Simulation summary

Q: What does LAK on r2SCAN geometries give for a Ga atom (bonded to 4 O; 4.00 Å from the defect) at an O vacancy holding one H (charge -1; as H on metal; the missing O was bonded to 2 In and 1 Ga; nearest metals In at 1.4 Å, In at 1.8 Å, Ga at 2.3 Å, Zn at 3.4 Å and Zn at 3.4 Å) in amorphous In-Ga-Zn oxide (In:Ga:Zn = 1:3:2) (remark: such values missed their lab check; a learned potential made the glass; metals trap two of the electrons, and in HSE06 such forms are almost never as stable as charge +1)?
A: The gallium-71 quadrupolar coupling C_Q is 15.6 MHz.

Task: estimate the HSE06 on r2SCAN geometries result for a Ga atom (bonded to 4 O; 3.66 Å from the defect) at an O vacancy holding two H (charge +2; as one H on metal and a hydroxyl; the missing O was bonded to 2 In, 1 Ga and 1 Zn; nearest metals In at 1.6 Å, Ga at 2.4 Å, In at 2.5 Å, Zn at 2.8 Å and In at 3.7 Å) in non-crystalline In–Ga–Zn oxide with [In]:[Ga]:[Zn] = 4:1:1 (remark: such values missed their lab check; a learned potential made the glass; the sign means little, as η is near 1).
Answer: gallium-71 quadrupolar coupling C_Q 11.2 MHz

Task: estimate the LAK on r2SCAN geometries result for a Ga atom (bonded to 4 O; 3.21 Å from the defect) at interstitial H (charge -1; as a hydroxyl; nearest metals Zn at 2.5 Å, In at 2.7 Å, In at 2.7 Å, In at 2.9 Å and Ga at 3.1 Å) in amorphous In-Ga-Zn oxide (In:Ga:Zn = 4:2:3) (remark: such values missed their lab check; a learned potential made the glass; it may ionize in a larger cell; metals trap two of the electrons, and in HSE06 such forms are almost never as stable as charge +1; the sign means little, as η is near 1).
Answer: gallium-71 quadrupolar coupling C_Q 9.3 MHz

Q: What does HSE06 on r2SCAN geometries give for a Ga atom (bonded to 4 O at 1.80 to 1.87 Å) (the 2nd highest in coupling of 4 such) in non-crystalline In–Ga–Zn oxide with [In]:[Ga]:[Zn] = 1:3:6 (quenched structure 3, no defects) (remark: such values missed their lab check; a learned potential made the glass)?
A: The gallium-71 quadrupolar coupling C_Q is 19.3 MHz.

Task: estimate the DFT (r2SCAN) result for a Ga atom (bonded to 4 O; 2.54 Å from the defect) at an O vacancy holding two H (charge +2; as one H on metal and a hydroxyl; the missing O was bonded to 3 In and 1 Ga; nearest metals In at 2.1 Å, In at 2.2 Å, Ga at 2.3 Å, In at 2.4 Å and Ga at 3.4 Å) in amorphous InGaZnO₄ (a-InGaZnO₄) (remark: such values missed their lab check; a learned potential made the glass; the sign means little, as η is near 1).
Answer: gallium-71 quadrupolar coupling C_Q 20.8 MHz and asymmetry parameter of the nuclear quadrupole interaction 0.94

Q: What does LAK on r2SCAN geometries give for a Ga atom (with a share of the trapped electrons; neighbours O at 1.91, 1.93 and 2.07 Å; nearest metal Ga at 2.58 Å; 1.48 Å from the defect) at an O vacancy (charge 0; the missing O was bonded to 3 Ga; nearest metals Ga at 1.5 Å, Ga at 1.7 Å, Ga at 2.2 Å, Ga at 3.3 Å and Ga at 3.5 Å) in amorphous Ga₂O₃ (a-Ga₂O₃) (remark: such values missed their lab check; a learned potential made the glass)?
A: The gallium-71 quadrupolar coupling C_Q is -30.8 MHz and the asymmetry parameter of the nuclear quadrupole interaction is 0.73.

Q: What does LAK on r2SCAN geometries give for a Ga atom (bonded to 4 O; 3.85 Å from the defect) at an O vacancy (charge +2; the missing O was bonded to 2 In and 2 Zn; nearest metals Zn at 2.5 Å, Zn at 2.5 Å, In at 2.5 Å, In at 3.0 Å and Zn at 3.1 Å) in non-crystalline In–Ga–Zn oxide with [In]:[Ga]:[Zn] = 2:1:3 (remark: such values missed their lab check; a learned potential made the glass)?
A: The gallium-71 quadrupolar coupling C_Q is -9.1 MHz.

Task: estimate the HSE06 on r2SCAN geometries result for a Ga atom (bonded to 5 O at 1.84 to 2.14 Å) in amorphous In-Ga-Zn oxide (In:Ga:Zn = 1:1:2) (defect-free, quenched sample 3) (remark: such values missed their lab check; a learned potential made the glass).
Answer: gallium-71 quadrupolar coupling C_Q -16.5 MHz

Task: estimate the DFT (r2SCAN) result for a Ga atom (bonded to 5 O at 1.88 to 2.08 Å) in non-crystalline In–Ga–Zn oxide with [In]:[Ga]:[Zn] = 2:3:1 (quenched structure 1, no defects) (remark: such values missed their lab check; a learned potential made the glass).
Answer: gallium-71 quadrupolar coupling C_Q 16.2 MHz and asymmetry parameter of the nuclear quadrupole interaction 0.45

Task: estimate the LAK on r2SCAN geometries result for a Ga atom (bonded to 4 O; 3.49 Å from the defect) at an O vacancy (charge +2; the missing O was bonded to 1 Ga and 2 Zn; nearest metals Zn at 2.4 Å, Zn at 2.5 Å, Ga at 2.7 Å, In at 2.9 Å and Ga at 3.4 Å) in non-crystalline In–Ga–Zn oxide with [In]:[Ga]:[Zn] = 5:1:3 (remark: such values missed their lab check; a learned potential made the glass).
Answer: gallium-71 quadrupolar coupling C_Q 25.0 MHz

Task: estimate the DFT (r2SCAN) result for a Ga atom (bonded to 4 O at 1.84 to 1.87 Å) in amorphous Ga-Zn oxide (Ga:Zn = 1:2) (defect-free, quenched sample 1) (remark: such values missed their lab check; a learned potential made the glass).
Answer: gallium-71 quadrupolar coupling C_Q 8.7 MHz and asymmetry parameter of the nuclear quadrupole interaction 0.82

Task: estimate the DFT (r2SCAN) result for a Ga atom (bonded to 4 O; 3.82 Å from the defect) at interstitial H (charge +1; as a hydroxyl; nearest metals Ga at 2.4 Å, Ga at 2.6 Å, Ga at 2.6 Å, Ga at 2.8 Å and Ga at 3.4 Å) in non-crystalline Ga-Zn oxide of metal composition Ga:Zn = 5:1 (remark: such values missed their lab check; a learned potential made the glass; includes a lasting rearrangement of the glass).
Answer: gallium-71 quadrupolar coupling C_Q 21.5 MHz and asymmetry parameter of the nuclear quadrupole interaction 0.62

Q: What does LAK on r2SCAN geometries give for a Ga atom (bonded to 4 O; 3.74 Å from the defect) at an O vacancy (charge +2; the missing O was bonded to 4 In; nearest metals In at 2.3 Å, In at 2.3 Å, In at 2.5 Å, In at 3.0 Å and In at 3.2 Å) in non-crystalline In-Ga oxide of metal composition In:Ga = 3:1 (remark: such values missed their lab check; a learned potential made the glass; includes a lasting rearrangement of the glass)?
A: The gallium-71 quadrupolar coupling C_Q is 13.0 MHz.

Q: What does LAK on r2SCAN geometries give for a Ga atom (bonded to 4 O; 3.24 Å from the defect) at an O vacancy (charge +2; the missing O was bonded to 2 Ga and 1 Zn; nearest metals Zn at 2.2 Å, Ga at 2.3 Å, Ga at 2.3 Å, Ga at 3.0 Å and Ga at 3.2 Å) in non-crystalline In–Ga–Zn oxide with [In]:[Ga]:[Zn] = 1:2:1 (remark: such values missed their lab check; a learned potential made the glass)?
A: The gallium-71 quadrupolar coupling C_Q is 9.0 MHz.

Q: What does LAK on r2SCAN geometries give for a Ga atom (neighbours O at 1.85, 1.88, 1.91 and 2.01 Å; H at 1.63 Å; nearest metal In at 2.98 Å; 1.63 Å from the defect) at interstitial H (charge -1; as H on metal; nearest metals Ga at 1.6 Å, In at 1.9 Å, Ga at 2.7 Å, Zn at 3.1 Å and Ga at 3.2 Å) in non-crystalline In–Ga–Zn oxide with [In]:[Ga]:[Zn] = 2:2:1 (remark: such values missed their lab check; a learned potential made the glass; usually not the lowest form at this charge)?
A: The gallium-71 quadrupolar coupling C_Q is -17.1 MHz and the asymmetry parameter of the nuclear quadrupole interaction is 0.08.

Q: What does HSE06 on r2SCAN geometries give for a Ga atom (bonded to 4 O at 1.82 to 1.87 Å) (the highest in coupling of 3 such) in amorphous In-Ga-Zn oxide (In:Ga:Zn = 1:1:4) (defect-free, quenched sample 2) (remark: such values missed their lab check; a learned potential made the glass)?
A: The gallium-71 quadrupolar coupling C_Q is 17.3 MHz.

Q: What does HSE06 on r2SCAN geometries give for a Ga atom (bonded to 5 O; 2.57 Å from the defect) at interstitial H (charge -1; as H on metal; nearest metals In at 1.9 Å, In at 1.9 Å, Ga at 2.5 Å, Ga at 2.6 Å and In at 3.2 Å) in non-crystalline In-Ga oxide of metal composition In:Ga = 2:1 (remark: such values missed their lab check; a learned potential made the glass; usually not the lowest form at this charge; includes a lasting rearrangement of the glass)?
A: The gallium-71 quadrupolar coupling C_Q is -12.9 MHz.

Q: What does HSE06 on r2SCAN geometries give for a Ga atom (bonded to 5 O; 2.44 Å from the defect) at interstitial H (charge -1; as H on metal; nearest metals Zn at 1.6 Å, Ga at 2.2 Å, Ga at 2.4 Å, Ga at 2.9 Å and Ga at 3.0 Å) in amorphous Ga-Zn oxide (Ga:Zn = 1:1) (remark: such values missed their lab check; a learned potential made the glass; usually not the lowest form at this charge)?
A: The gallium-71 quadrupolar coupling C_Q is 22.1 MHz.

Q: What does HSE06 on r2SCAN geometries give for a Ga atom (bonded to 6 O at 1.91 to 2.33 Å) in non-crystalline In–Ga–Zn oxide with [In]:[Ga]:[Zn] = 1:4:1 (quenched structure 1, no defects) (remark: such values missed their lab check; a learned potential made the glass)?
A: The gallium-71 quadrupolar coupling C_Q is -14.0 MHz.

Task: estimate the HSE06 on r2SCAN geometries result for a Ga atom (bonded to 5 O; 3.08 Å from the defect) at interstitial H (charge -1; as H on metal; nearest metals Zn at 1.6 Å, In at 2.0 Å, Zn at 3.0 Å, Ga at 3.1 Å and Zn at 3.2 Å) in non-crystalline In–Ga–Zn oxide with [In]:[Ga]:[Zn] = 5:1:6 (remark: such values missed their lab check; a learned potential made the glass; usually not the lowest form at this charge; the sign means little, as η is near 1).
Answer: gallium-71 quadrupolar coupling C_Q -14.5 MHz

Q: What does HSE06 on r2SCAN geometries give for a Ga atom (bonded to 4 O; 3.58 Å from the defect) at an O vacancy holding one H (charge -1; as H on metal; the missing O was bonded to 2 Ga and 2 Zn; nearest metals Ga at 1.1 Å, Ga at 1.7 Å, Zn at 2.5 Å, Ga at 3.2 Å and Zn at 3.4 Å) in amorphous Ga-Zn oxide (Ga:Zn = 2:1) (remark: such values missed their lab check; a learned potential made the glass; metals trap two of the electrons, and in HSE06 such forms are almost never as stable as charge +1; includes a lasting rearrangement of the glass)?
A: The gallium-71 quadrupolar coupling C_Q is 23.5 MHz.

Task: estimate the DFT (r2SCAN) result for a Ga atom (with a share of the trapped electrons; neighbours O at 1.87, 1.89 and 1.93 Å; nearest metal In at 2.69 Å; 4.56 Å from the defect) at interstitial H (charge -1; as a hydroxyl; nearest metals Ga at 2.5 Å, In at 2.6 Å, Ga at 2.6 Å, In at 2.8 Å and Ga at 2.9 Å) in amorphous In-Ga oxide (In:Ga = 1:2) (remark: such values missed their lab check; a learned potential made the glass; metals trap two of the electrons, and in HSE06 such forms are almost never as stable as charge +1; includes a lasting rearrangement of the glass).
Answer: gallium-71 quadrupolar coupling C_Q 13.2 MHz and asymmetry parameter of the nuclear quadrupole interaction 0.68

Q: What does LAK on r2SCAN geometries give for a Ga atom (bonded to 4 O at 1.79 to 1.89 Å) in amorphous In-Ga-Zn oxide (In:Ga:Zn = 2:1:2) (defect-free, quenched sample 4) (remark: such values missed their lab check; a learned potential made the glass)?
A: The gallium-71 quadrupolar coupling C_Q is 14.0 MHz.

Q: What does LAK on r2SCAN geometries give for a Ga atom (bonded to 4 O at 1.82 to 1.97 Å) in amorphous In-Ga-Zn oxide (In:Ga:Zn = 2:1:1) (defect-free, quenched sample 7) (remark: such values missed their lab check; a learned potential made the glass; the sign means little, as η is near 1)?
A: The gallium-71 quadrupolar coupling C_Q is -21.1 MHz.